Simulation summary

According to r2SCAN+U, LiNi2F6 (C2, No. 5) has a formation enthalpy of -2.29 eV per atom.
Experiment gives RbI (cubic, Fm-3m) a formation enthalpy of -334 kJ/mol, or -1.73 eV/atom (298 K). According to GGA-PBE, rubidium iodide (Cmcm, No. 63) has a formation enthalpy of -1.48 eV per atom.
According to r²SCAN, Sc4FeCoSi4 (Cm) has a formation enthalpy of -0.77 eV per atom.
At the HSE06 level, Th2N2S (P-3m1, No. 164) shows a formation enthalpy of -2.16 eV per atom.
According to r²SCAN, Sc5Mg3Rh2Cd2 (F-43m, No. 216) (spin-paired calculation) has a formation enthalpy of -0.48 eV per atom.
According to r2SCAN+rVV10, antiperovskite Sr3GeO (Pnma, No. 62) has a formation enthalpy of -1.64 eV per atom.
According to r2SCAN+U, Cs2MgMnF6 (Fm-3m, No. 225) has a formation enthalpy of -3.25 eV per atom.
At the r²SCAN level, V5Sb4 (I4/m, No. 87) shows a formation enthalpy of -0.21 eV per atom.
According to r²SCAN, YRh2B (P6222, No. 180) has a formation enthalpy of -0.78 eV per atom.
According to r2SCAN+rVV10, CsRbH2 (P4/mmm, No. 123) has a formation enthalpy of -0.27 eV per atom.
According to GGA-PBE, EuPtSi (P213, No. 198) has a formation enthalpy of -1.05 eV per atom.
According to r²SCAN, Y2In3Sn3 (Pmmm, No. 47) has a formation enthalpy of -0.48 eV per atom.